Within r2SCAN, ScY₂P in R3̄m, #166 is found to have a ρph(300 K) in the ab plane of 85.78 μΩ cm, a c-axis electron-phonon resistivity at 300 K of 72.33 μΩ cm, an electron-phonon coupling strength λ of 0.538 and an electron MFP at 300 K of 2.387 nm.